Calculated properties

gaseous TeCl(OMe), name: chloro(methoxo)tellurium; ωB97M-V//ωB97X-D3(BJ); contribution of tellurium 5p atomic orbitals to the molecular orbital holding the excess electron in the relaxed anion: 86 %; contribution of chlorine 3p atomic orbitals to the molecular orbital holding the excess electron in the relaxed anion: 10 %; r_rms (added-electron orbital, anion at its optimized geometry): 1.8 Å